First-principles data

We ran G0W0 with the Bethe-Salpeter equation (from r²SCAN) on orthorhombic AlInCdO₄ (Cmcm, No. 63) and found that its lowest zero-momentum exciton energy EX (G0W0/BSE) is 3.27 eV and its theoretical electron–hole binding energy counted in the optical gap E_opt is 0.26 eV. When rhombohedral Mg₃TeO₆ (R3, No. 146) is calculated with G0W0 with the Bethe-Salpeter equation (from r²SCAN), the lowest zero-momentum exciton energy EX (G0W0/BSE) is 5.41 eV and the theoretical electron–hole binding energy counted in the optical gap E_opt is 0.95 eV. We ran G0W0 with the Wannier-Mott model (from r²SCAN) on beta-Zr₂N₂S (remark: with the binding by the Wannier-Mott model) and found that its lowest zero-momentum exciton energy EX (G0W0/BSE) is 2.55 eV. We ran G0W0 with the Bethe-Salpeter equation (from r²SCAN) on Zn3MoN4 (Pmn21) and found that its lowest zero-momentum exciton energy EX (G0W0/BSE) is 3.28 eV and its theoretical electron–hole binding energy counted in the optical gap E_opt is 0.29 eV. When rhombohedral TlGe₃SbTe₅ (R3m, No. 160) is calculated with G0W0 with the Wannier-Mott model (from r²SCAN) (remark: with the binding by the Wannier-Mott model), the lowest zero-momentum exciton energy EX (G0W0/BSE) is 0.79 eV. We ran G0W0 with the Bethe-Salpeter equation (from r²SCAN) on β-HfMo2O8 (C2/c) and found that its lowest zero-momentum exciton energy EX (G0W0/BSE) is 3.99 eV and its theoretical electron–hole binding energy counted in the optical gap E_opt is 1.09 eV. We ran G0W0 with the Bethe-Salpeter equation (from r²SCAN) on tetragonal scheelite VBiO₄ (I4₁/a, No. 88) and found that its lowest zero-momentum exciton energy EX (G0W0/BSE) is 3.26 eV and its theoretical electron–hole binding energy counted in the optical gap E_opt is 0.31 eV. We ran G0W0 with the Bethe-Salpeter equation (from r²SCAN) on CdI2-type SiS₂ and found that its lowest zero-momentum exciton energy EX (G0W0/BSE) is 3.11 eV and its theoretical electron–hole binding energy counted in the optical gap E_opt is 0.21 eV. We ran G0W0 with the Bethe-Salpeter equation (from r²SCAN) on rhombohedral Sr₂SeS (R3̄m, No. 166) (remark: with another exciton's binding energy) and found that its lowest zero-momentum exciton energy EX (G0W0/BSE) is 4.37 eV. We ran G0W0 with the Wannier-Mott model (from r²SCAN) on α-NaFeO2-type HfSrN₂ (R3̄m, No. 166) (remark: with the binding by the Wannier-Mott model) and found that its lowest zero-momentum exciton energy EX (G0W0/BSE) is 1.78 eV. We ran G0W0 with the Bethe-Salpeter equation (from r²SCAN) on monoclinic Ca₂Ge₃O₈ (C2/m, No. 12) and found that its lowest zero-momentum exciton energy EX (G0W0/BSE) is 5.76 eV and its theoretical electron–hole binding energy counted in the optical gap E_opt is 0.47 eV. When orthorhombic AuLaS₂ (Pnnm, No. 58) is calculated with G0W0 with the Wannier-Mott model (from r²SCAN) (remark: with the binding by the Wannier-Mott model), the lowest zero-momentum exciton energy EX (G0W0/BSE) is 2.48 eV. We ran G0W0 with the Bethe-Salpeter equation (from r²SCAN) on monoclinic HfK₂F₆ (C2/c, No. 15) and found that its lowest zero-momentum exciton energy EX (G0W0/BSE) is 8.34 eV and its theoretical electron–hole binding energy counted in the optical gap E_opt is 3.01 eV. We ran G0W0 with the Bethe-Salpeter equation (from r²SCAN) on trigonal Bi₂SrO₆ (P3̄1m, No. 162) and found that its lowest zero-momentum exciton energy EX (G0W0/BSE) is 3.11 eV and its theoretical electron–hole binding energy counted in the optical gap E_opt is 0.40 eV. We ran G0W0 with the Wannier-Mott model (from r²SCAN) on rhombohedral Al₄ZnAs₄Se (R3m, No. 160) (remark: with the binding by the Wannier-Mott model) and found that its lowest zero-momentum exciton energy EX (G0W0/BSE) is 2.74 eV. We ran G0W0 with the Bethe-Salpeter equation (from r²SCAN) on monoclinic YAsO₃ (P2₁/m, No. 11) and found that its lowest zero-momentum exciton energy EX (G0W0/BSE) is 4.19 eV and its theoretical electron–hole binding energy counted in the optical gap E_opt is 0.38 eV.